Simulation summary

At the DFT (PBEsol) level, Na2PtS2 in Cmc21 shows a lowest zone-centre optic mode frequency (negative when imaginary) of 26.80 cm-1, a mean clamped-ion dielectric constant of 6.486 and a n_avg (long-wavelength limit, mean over directions) of 2.547. At the r2SCAN meta-GGA level, BaSrZnGa in R3m shows a ρ_ph(300 K) in the ab plane of 82.68 μΩ·cm, a phonon-limited electrical resistivity ρ_c at 300 K of 370.5 μΩ·cm, a λ_e-ph of 0.573 and an electronic mean free path at T = 300 K of 2.504 nm. According to PET-OMat-S (machine-learned potential), Ta₆NiPt₃ in #38 (ε_biax = -0.75% in the (100) plane) (remark: without LO-TO splitting) has a highest-frequency Γ mode without LO–TO splitting of 181 cm-1. At the HSE06 hybrid DFT level, tetragonal PbTiO3 in P4mm shows a theoretical min. direct gap of 3.885 eV. At the DFT (PBEsol) level, ceria (CeO2) in Fm-3m (-1% biaxial strain in the (001) plane) shows a strain-induced change in total energy of 3.663 meV/atom and an average in-plane normal stress (+ tensile, − compressive) of -4.124 GPa. At the SCC-DFTB (tight binding) level, hcp Ag in P63/mmc shows an average DOS within approximately ±0.2 eV of the Fermi level of 0.344 states/eV per atom and a mean magnitude of the group velocity on the Fermi surface of 11.48 10⁵ m/s. At the HSE06+D3(BJ) level, HfPtSSe₃ in #156 shows a theoretical min. direct gap of 1.435 eV. At the r2SCAN-L level, InGaAsP in #115 (uniaxial [001] strain of +0.75%) shows a volume of 24.3 Å3/atom. At the optB86b-vdW level, Ag₃Sc₂Au₂Zn in #115 (remark: doubtful: it includes the strain energy of another functional's geometry) shows a formation energy from the elements of -0.42 eV atom⁻¹. According to r2SCAN+rVV10, Al₂SiGeTe₆ in #8 has a volume of 29.6 Å3/atom. According to DD-RSH-CAM, Ba₂SeS₂ in #12 has a theoretical VBM–CBM gap of 2.84 eV. At the PET-MAD-S 1.6 (machine-learned potential) level, Sr₇CaAs₄ in #160 shows a formation energy from the elements of -1.09 eV atom⁻¹. According to r2SCAN meta-GGA, Cu2ZnSiS4 in Pc has a shortest Cu–neighbor distance in the first coordination shell of 2.275 Å and a maximum distance from Cu to its first-shell neighbors of 2.334 Å. According to optB88-vdW, Li₂LaAlO₄ in #121 (+2.4% equibiaxial strain in (110), other strain components zero) has a strain-induced change in total energy of 9.496 meV/atom and an average in-plane normal stress (+ tensile, − compressive) of 5.165 GPa. At the r2SCAN meta-GGA level, KTlLi₃I₅ in #8 shows a largest normal-mode wavenumber at the simulation cell's Brillouin-zone center of 312.4 cm-1 and a ΔE_mix vs. C2/m K₂Li₃I₅ and C2/m Tl₂Li₃I₅ of 0.167 meV/atom. At the HSE12 level, Sr₂Hg₄AlInSi₂ in #5 shows a theoretical VBM–CBM gap of 0.00 eV. At the PET-OMat-S (machine-learned potential) level, CsI₂ in #12 shows a lowest zone-centre optic mode frequency (negative when imaginary) of 11.70 cm-1. According to DFT (PBEsol), La₂PtAl in #38 has a ν (Hill average) of 0.446, a speed of sound (longitudinal, polycrystalline) of 3.044 km/s, a polycrystalline transverse sound velocity of 0.952 km/s and a Debye temperature from elastic constants of 109.1 K. At the HSE06+D3(BJ) level, InGaSSe in #156 (ε_biax = +0.75% in the (0001) plane) shows a theoretical VBM–CBM gap of 1.25 eV. According to MACE-MPA-0 (machine-learned potential), Ti₃Co₆NiPt₂ in #12 has a polycrystalline transverse sound velocity of 3.283 km/s and a Debye temperature from elastic constants of 467.6 K. According to DFT (PBEsol), CsRbBr₂F₂ in #107 (under 4 GPa) has a lowest zone-centre optic mode frequency (negative when imaginary) of 31.50 cm-1, a mean clamped-ion dielectric constant of 3.196, a n_avg (long-wavelength limit, mean over directions) of 1.788 and a Δn (n_e − n_o) of 0.442. At the r2SCAN+SOC level, Nb3WB4 in Cm shows a volume of 11.1 Å3/atom. According to DFT-LDA, cubic BAs (uniaxial [110] strain of -0.8%) has a theoretical min. direct gap of 3.178 eV. Experiment gives unstrained BAs (F-43m) a smallest direct gap of 4.12 eV (298 K, ellipsometry). According to HSE06+D3(BJ), Zn3Sb6Se2S in Cm has a volume of 26.7 Å3/atom. According to DFT-LDA, Ge₂PtS₂Te in #156 has a volume of 18.8 Å3/atom. According to PET-MAD-S 1.6 (machine-learned potential), famatinite Cu₃SbS₄ in #121 (+2.4% equibiaxial strain in (100), other strain components zero) has a lowest zone-centre optic mode frequency (negative when imaginary) of 75.89 cm-1. According to DFT (PBEsol), Cr2Mn3Al in P4/mmm (at 20 GPa) (remark: without LO-TO splitting) has a highest-frequency Γ mode without LO–TO splitting of 430 cm-1. At the HSE06 hybrid DFT level, NbNiGe in P4/nmm shows an average DOS within approximately ±0.2 eV of the Fermi level of 0.620 states/eV per atom. At the TPSS level, Pb₂Se₃S in #42 shows a formation energy from the elements of -0.37 eV atom⁻¹. At the HSE06 hybrid DFT level, GaAl₃Sb₂As₂ in #25 shows a m_h* (harmonic average over directions) of 0.195 m_0, a Hill shear modulus of 38.33 GPa, a Hill-averaged Young's modulus of 95.78 GPa, a largest normal-mode wavenumber at the simulation cell's Brillouin-zone center of 358.0 cm-1, a ΔE_mix vs. Pmm2 GaAl₃As₄ and Pmm2 GaAl₃Sb₄ of 36.09 meV/atom and a ν (Hill average) of 0.249. At the PBEsol0 level, SnGeS₄ in #112 (in the SnGeSe₄ lattice) shows a theoretical min. direct gap of 2.859 eV. According to HSE06+D3(BJ), Fe₂Ta₂TeSe₅ in #6 (remark: not the ground state) has a net magnetic moment μ of 0.58 μB per atom.